hydroxylated monoclinic HfO2(-111), with 2.3 terminal OH and 2.3 bridging OH per nm², Hf atom (in C4H12HfN2; bonded to 2 N, and to 4 O of the surface) of the adsorbed product of the step O-H* + O-Hf(NMe2)3* → (O)2Hf(NMe2)2* + HNMe2 (earlier: Hf(NMe2)4 binds at O-H and loses NMe2 as HNMe2), coverage 0.76 per nm² | PBEsol ΔSCF on r2SCAN+rVV10 geometries (remark: not checked against measurements; the product may have lower forms; less sure for a transition metal in a compound) | core-level Hf 4f7/2 binding-energy shift (relative to Hf bonded to 4 N in gaseous Hf(NMe2)4) 0.12 eV
pyridine adsorbed on hydroxylated α-Al2O3(0001), with 15.3 bridging OH per nm², coverage 0.73 per nm², intact | rev-vdW-DF2//r2SCAN+rVV10 (remark: not checked against measurements) | adsorption energy (negative if bound) -0.57 eV
In-Ga-Zn oxide (amorphous, 2:1:1 metal atomic ratio), 18 Ga atoms, defect-free, melt-quenched sample 2 | LAK on r2SCAN geometries (remark: such values missed their lab check; a learned potential made the glass) | mean size of the quadrupole coupling C_Q of ⁷¹Ga (over all) 15.8 MHz | mean size of the quadrupole coupling C_Q of ⁷¹Ga (over the 12 bonded to 4 O) 17.2 MHz | mean size of the quadrupole coupling C_Q of ⁷¹Ga (over the 6 bonded to 5 O) 13.1 MHz
the reaction O2* → 2 O* on Rh(111) precovered with 3.0 CH2CHCH2 per nm², 1.01 nm² cell | RPBE//rev-vdW-DF2 | activation barrier from the adsorbed reactant 0.07 eV | reverse activation barrier from the separately adsorbed products 2.42 eV
wurtzite AlN with O on 12.5% of the anion sites and compensating vacancies on 4.17% of the cation sites, stress-free, Al46N42O6 cell, uniform polarization reversal through the layered hexagonal structure | r2SCAN+rVV10 (remark: not checked against measurements) | switching barrier 192.0 meV per formula unit | energy of the reversed state relative to the start, with the dopants left in place 0.0 meV per formula unit
amorphous Ta2O5 film surface with an areal OH density of 4.7/nm², MoCl5 adsorbed on a full inhibitor layer of (dimethylamino)trimethylsilane (bound by SiMe3(NMe2) + H* → SiC3H9* + C2H7N; 3.9 per nm²), less one molecule per cell,, 10 Pa gas pressure, 1.27 nm² cell | transition-state theory on r2SCAN+rVV10 (remark: not checked against measurements; one patch of a glass that a learned potential made; the slab has a lower form; with estimated vibrations) | log10 of the equilibrium fractional coverage by the intact molecule, ignoring reactions (400 °C) -9.7
pair of neutral Na and Cr atoms in vacuum, sign convention: + for a positive Cr end, state: lowest found | scalar-relativistic r2SCAN | dipole moment (1.6 Å apart) -2.02 D | dipole moment (1.8 Å apart) -1.62 D | dipole moment (2 Å apart) -1.55 D | dipole moment (2.2 Å apart) -1.59 D | dipole moment (2.4 Å apart) -1.68 D | dipole moment (2.6 Å apart) -1.81 D
process e⁻ + GaCl2(OH2) → GaCl(OH2)⁻ + Cl (DEA, gas phase, product anion as loosely associated fragments) | r2SCAN-D4//ωB97X-D3(BJ) (remark: not checked against measurements) | thermochemical threshold energy at 0 K 2.11 eV
Ta (Im-3m), strained along the (100) plane normal, no lateral cell relaxation | RPBE (remark: not checked against measurements; the structure may change to another form before the highest stress; in r2SCAN an instability sets in before the peak) | ideal strength in uniaxial strain (first peak of the true stress) 32.3 GPa | engineering tensile strain at the peak stress 51 %
SiHCH3* → CH3* + SiH* on Si-terminated IrSi(011) (lattice parameters b < a < c) | r2SCAN+rVV10//rev-vdW-DF2 (remark: not checked against measurements) | reaction energy (each species adsorbed separately) 0.02 eV
amorphous SiO2 with 4.1 OH per nm², reaction O-H* + SiH3(NiPr2) → O-SiH2(NiPr2)* + H2 (first ligand exchange), 1.45 nm² cell | r2SCAN+rVV10 (remark: one patch of a glass that a learned potential made) | H-H distance at the transition state (a bond that the reaction forms) 0.84 Å | Si-O distance at the transition state (a bond that the reaction forms) 2.32 Å | O-H distance at the transition state (a bond that the reaction breaks) 1.55 Å | Si-H distance at the transition state (a bond that the reaction breaks) 1.79 Å | lower bound on the transition state's imaginary frequency 561 cm-1
polar orthorhombic (Pca21) Hf0.5Zr0.5O2 with S on 3.12% of the anion sites, stress-free, one quasi-random Hf16Zr16O62S2 cell, uniform polarization reversal through the tetragonal structure | DFT (LDA) (remark: not checked against measurements; the tetragonal structure is distorted) | switching barrier 93.2 meV per formula unit | energy of the reversed state relative to the start, with the dopants left in place 1.3 meV per formula unit | spontaneous polarization (half the charge switched along c) 62.4 μC/cm²